First-principles data

Compound	System	Functional	Remark	Thermodynamic threshold energy at 0 K [eV]
gas-phase dissociative ionization e⁻ + MgH(iPr) → MgH⁺ + iPr + 2 e⁻	-	r2SCAN-D4//ωB97X-D3(BJ)	not checked against measurements	8.91
dipolar dissociation (DD) channel e⁻ + SiOClBr → Br⁻ + [SiOCl]⁺ + e⁻ (gas phase)	-	ωB97M-V//ωB97X-D3(BJ)	not checked against measurements	9.59
dipolar dissociation (DD) channel e⁻ + MoI₅ → I⁻ + [MoI₄]⁺ + e⁻ (gas phase)	-	B2GP-PLYP-D3(BJ)//ωB97X-D3(BJ)	not checked against measurements	5.70
WO₂⁻ + Br dissociation channel of electron attachment to an isolated WO₂Br molecule	-	ωB97M-V//ωB97X-D3(BJ)	not checked against measurements; includes a large, rough spin-orbit shift	1.94
loss of neutral HfCl₃ on electron ionization of gaseous HfCl₃(OCH₂CF₃) to leave a rearranged OCH₂CF₃⁺ cation and 2 free electrons	-	B2GP-PLYP-D3(BJ)//ωB97X-D3(BJ)	not checked against measurements	13.29
dipolar dissociation (DD) channel e⁻ + S₃ → S⁻ + [S₂]⁺ + e⁻ (gas phase)	parent molecule: trisulfur	B2GP-PLYP-D3(BJ)//ωB97X-D3(BJ)	not checked against measurements	9.86
the gas-phase ion-pair formation e⁻ + Al(PH3) → Al⁻ + PH3⁺ + e⁻	-	PBE0-D3(BJ)//ωB97X-D3(BJ)	not checked against measurements	9.67
the gas-phase ion-pair formation e⁻ + RuFCl → RuF⁺ + Cl⁻ + e⁻	-	B2GP-PLYP-D3(BJ)//ωB97X-D3(BJ)	not checked against measurements	8.93
dipolar dissociation (DD) channel e⁻ + CoFCl₂ → Cl⁻ + [CoFCl]⁺ + e⁻ (gas phase)	-	B2GP-PLYP-D3(BJ)//ωB97X-D3(BJ)	not checked against measurements	9.11
capture of a free electron by vapor-phase AlH₂(AsH₃) with dissociation to AlH₂⁻ + AsH₃	-	ωB97M-V//ωB97X-D3(BJ)	not checked against measurements	-0.74
e + Co(CO)₂(NO)(OH₂) → CO + Co(CO)(NO)(OH₂)+ + 2e (dissociative ionization, gas phase)	-	r2SCAN-D4//ωB97X-D3(BJ)	not checked against measurements	8.63
gas-phase dissociative ionization e⁻ + AlMe2(NEt2) → AlMe(NEt2) + CH3⁺ + 2 e⁻	-	r2SCAN-D4//ωB97X-D3(BJ)	not checked against measurements	13.43
gas-phase dissociative electron attachment e⁻ + GeH2MeCl → GeHMeCl⁻ + H	-	r2SCAN-D4//ωB97X-D3(BJ)	not checked against measurements	1.36
polar dissociation of an isolated ZrCl₃(OCH₂CF₃) molecule to ZrCl₃⁺ and OCH₂CF₃⁻ by electron impact	-	r2SCAN-D4//ωB97X-D3(BJ)	not checked against measurements	10.24
the gas-phase dissociative electron attachment e⁻ + BMe(NH2)2 → BMe(NH2)⁻ + NH2	-	CCSD(T)//ωB97X-D3(BJ)	not checked against measurements	5.31
dipolar dissociation (DD) channel e⁻ + GaCl₃(NH₃) → Cl⁻ + [GaCl₂(NH₃)]⁺ + e⁻ (gas phase)	-	B2GP-PLYP-D3(BJ)//ωB97X-D3(BJ)	not checked against measurements	7.59
dissociative electron ionisation of isolated SiCl(OH)₂ (products: SiCl(OH), OH⁺, 2 e⁻)	-	r2SCAN-D4//ωB97X-D3(BJ)	not checked against measurements	16.63
gas-phase dissociative electron attachment e⁻ + CF3COMe → CF3⁻ + CH3CO	parent molecule: 1,1,1-trifluoroacetone	ωB97M-V//ωB97X-D3(BJ)	not checked against measurements	1.81
dissociative electron ionisation of an isolated SiH₂(OH) molecule giving neutral SiH(OH), H⁺ and 2 outgoing electrons	-	ωB97M-V//ωB97X-D3(BJ)	not checked against measurements	15.68
the gas-phase dissociative ionization e⁻ + Bi(NH2) → Bi⁺ + NH2 + 2 e⁻	-	PBE0-D3(BJ)//ωB97X-D3(BJ)	not checked against measurements; an atom's spin-orbit lowering may be too small	9.39
the gas-phase dissociative electron attachment e⁻ + ReOCl3 → ReCl3 + O⁻	-	ωB97M-V//ωB97X-D3(BJ)	not checked against measurements	4.67
gas-phase dissociative ionization e⁻ + AlH(OMe) → AlH + OCH3⁺ (rearranged) + 2 e⁻	-	CCSD(T)//ωB97X-D3(BJ)	not checked against measurements	10.59
the gas-phase dissociative ionization e⁻ + nPrCHO → CH3CH2CHCHO + H⁺ + 2 e⁻	parent molecule: butanal	B2GP-PLYP-D3(BJ)//ωB97X-D3(BJ)	this method's mean absolute error is over its lab check's limit	17.34
reaction YH₃(g) + e⁻ → YH₂⁺(g) + H(g) + 2e⁻	-	CCSD(T)//ωB97X-D3(BJ)	not checked against measurements	9.29